Calculated properties

[PBEsol] ZrHf₅C₆ (C2/m): computed bandgap = 0.00 eV
[PBEsol] Pt₂SSe (P-6m2): computed bandgap = 0.00 eV
[PBE] SnGe₃Si₂N₈ (Pm), ε_biax = +1% in the (010) plane, all other strains zero: computed bandgap = 1.72 eV
[PBE+D3] AlGaNP (Pc): computed bandgap = 0.00 eV